Simulation summary

With MS-B86bl, we obtain for Li substituting for Ir in IrAl3 (P63/mmc) (25% Li) a density of states N(E) averaged over approximately EF ± 0.4 eV of 0.295 states/eV per atom. With TM, we obtain for NbSe2 (P63/mmc) a density of states N(E) averaged over approximately EF ± 0.4 eV of 0.626 states/eV per atom. Calculations on Sc8PdCu2 (C2/m) with HSE06 hybrid DFT yield a density of states N(E) averaged over approximately EF ± 0.4 eV of 0.607 states/eV per atom. Calculations on a neutral Sb interstitial in InGaAl2Sb4 (P-42m) (32-atom cell) with HISS yield a density of states N(E) averaged over approximately EF ± 0.4 eV of 0.337 states/eV per atom. With DFT (PBEsol), we obtain for CuNbTi (P4/nmm) a density of states N(E) averaged over approximately EF ± 0.4 eV of 0.849 states/eV per atom, a shear modulus (VRH average) of 58.14 GPa, an E_Hill of 154.7 GPa, an elastic modulus C11 of 209.1 GPa, an elastic modulus C12 of 128.1 GPa and an elastic modulus C13 of 112.8 GPa. With r2SCAN meta-GGA, we obtain for a substitutional vanadium impurity at the titanium site in AlCu2Ti (Fm-3m) (25% V-doped) a density of states N(E) averaged over approximately EF ± 0.4 eV of 0.436 states/eV per atom, a spin polarisation in the vicinity of the Fermi level of 24.73 % and a maximum atom-resolved spin moment of 2.184 μB. Calculations on Co5FeMn (P2/m) with DFT (PBEsol) (remark: doubtful) yield a density of states N(E) averaged over approximately EF ± 0.4 eV of 1.313 states/eV per atom, a spin polarisation in the vicinity of the Fermi level of -32.73 %, a maximum atom-resolved spin moment of 1.651 μB and a Mn2Co5–Fe2Co5 mixing energy (R-3m endmembers as reference) of -11.32 meV/atom. With r2SCAN+SOC, we obtain for Nb substituting for Ta (6-fold site) in Zr2Ta4C5Si (Pm) (1 in 8) a density of states N(E) averaged over approximately EF ± 0.4 eV of 0.293 states/eV per atom. With DFT (PBEsol), we obtain for a neutral Al_V center in Al2Co9V (P4/mmm) (calculated in a cell of 48 atoms) (remark: doubtful) a density of states N(E) averaged over approximately EF ± 0.4 eV of 1.423 states/eV per atom and a maximum atom-resolved spin moment of 1.290 μB. Calculations on AgSn4 (Ccce) with vdW-DF yield a density of states N(E) averaged over approximately EF ± 0.4 eV of 0.497 states/eV per atom. With DFT (PBEsol), we obtain for Cu3BaO4 (Cmmm) a density of states N(E) averaged over approximately EF ± 0.4 eV of 0.330 states/eV per atom, a spin polarisation in the vicinity of the Fermi level of 4.92 % and a maximum atom-resolved spin moment of 0.206 μB. Calculations on PtYMg5 (Cmcm) with AM05 yield a density of states N(E) averaged over approximately EF ± 0.4 eV of 0.486 states/eV per atom. With HSE06 hybrid DFT, we obtain for a neutral V_Au center (12-fold site) in CuAu6 (P4/mmm) (calculated in a cell of 28 atoms) a density of states N(E) averaged over approximately EF ± 0.4 eV of 0.216 states/eV per atom. Calculations on Nb3ScYC4 (Cm) with HSE06 hybrid DFT yield a density of states N(E) averaged over approximately EF ± 0.4 eV of 0.259 states/eV per atom. With DFT (PBEsol), we obtain for PtRu2Ta (P4/mmm) a density of states N(E) averaged over approximately EF ± 0.4 eV of 0.771 states/eV per atom. With r2SCAN meta-GGA, we obtain for Ag3GeTe4 (Pmn21) a density of states N(E) averaged over approximately EF ± 0.4 eV of 0.491 states/eV per atom. With BEEF-vdW, we obtain for ordered Mg2.5Zn0.5Ag (Pbam) a density of states N(E) averaged over approximately EF ± 0.4 eV of 0.298 states/eV per atom. Calculations on a Fe_In center in NaCl-type InP (25% Fe-doped) with WC yield a density of states N(E) averaged over approximately EF ± 0.4 eV of 0.691 states/eV per atom, a spin polarisation in the vicinity of the Fermi level of -31.66 %, a total magnetic moment per cell of 2.706 μB and a maximum atom-resolved spin moment of 2.445 μB. Calculations on N substituting for C (next to 3 Nb and 1 Si) in TaNb2SiC4 (P3m1) (1 in 16) with r2SCAN+SOC yield a density of states N(E) averaged over approximately EF ± 0.4 eV of 0.402 states/eV per atom. With DFT (PBEsol), we obtain for a Sn_Ti center (site 3 of 4) in Ti4Hf3CN6 (R3m) (25% Sn-doped) a density of states N(E) averaged over approximately EF ± 0.4 eV of 0.288 states/eV per atom. Calculations on a neutral Va_Hf center in Ga4V2Hf (I4/mmm) (calculated in a cell of 28 atoms) with DFT (PBEsol) yield a density of states N(E) averaged over approximately EF ± 0.4 eV of 0.518 states/eV per atom. With r2SCAN+rVV10, we obtain for a neutral Te vacancy in Ni2InTe (Pbcm) (32-atom cell) a density of states N(E) averaged over approximately EF ± 0.4 eV of 0.565 states/eV per atom. Calculations on a Se_Te center (site 2 of 2) in La4GeTe3 (Cmmm) (1 of 12 replaced) with r2SCAN+SOC yield a density of states N(E) averaged over approximately EF ± 0.4 eV of 0.447 states/eV per atom. With DFT (PBEsol), we obtain for PdIr3Ca2Ge4 (P-4m2) a density of states N(E) averaged over approximately EF ± 0.4 eV of 0.510 states/eV per atom. With DFT (PBEsol), we obtain for a neutral H_i center in AgAuHf (I4mm) (calculated in a cell of 27 atoms) a density of states N(E) averaged over approximately EF ± 0.4 eV of 0.409 states/eV per atom. Calculations on Al10Mn3 (P63/mmc) with r2SCAN meta-GGA yield a density of states N(E) averaged over approximately EF ± 0.4 eV of 0.391 states/eV per atom, a spin polarisation in the vicinity of the Fermi level of -15.63 % and a maximum atom-resolved spin moment of 2.089 μB. Calculations on a Pd_Al center in AlMn (Pm-3m) (1 of 16 replaced) with DFT (PBEsol) yield a density of states N(E) averaged over approximately EF ± 0.4 eV of 1.010 states/eV per atom, a spin polarisation in the vicinity of the Fermi level of -64.67 %, a total magnetic moment per cell of 31.54 μB and a maximum atom-resolved spin moment of 2.000 μB. With HSE12, we obtain for a Ca_Y center in Ga2PdY3Mg3 (P31m) (1 of 9 replaced) a density of states N(E) averaged over approximately EF ± 0.4 eV of 0.552 states/eV per atom. Calculations on ZrRh2Cu (Fm-3m) with r2SCAN meta-GGA yield a density of states N(E) averaged over approximately EF ± 0.4 eV of 0.691 states/eV per atom. With r2SCAN meta-GGA, we obtain for Ru substituting for Ir in TiFe2Ir (F-43m) (1 in 8) (remark: doubtful) a density of states N(E) averaged over approximately EF ± 0.4 eV of 0.420 states/eV per atom, a spin polarisation in the vicinity of the Fermi level of -15.69 %, a total magnetic moment per cell of 40.12 μB and a maximum atom-resolved spin moment of 3.131 μB. Calculations on a neutral V_O center (next to 1 Cr and 2 Sc) in CrIrSc2O8 (Cmmm) (calculated in a cell of 24 atoms) with mBEEF yield a density of states N(E) averaged over approximately EF ± 0.4 eV of 0.413 states/eV per atom, a spin polarisation in the vicinity of the Fermi level of 24.15 %, a total magnetic moment per cell of 4.926 μB and a maximum atom-resolved spin moment of 2.079 μB. Calculations on Hf2Zr2C3O (R-3m) with DFT (PBEsol) yield a density of states N(E) averaged over approximately EF ± 0.4 eV of 0.285 states/eV per atom.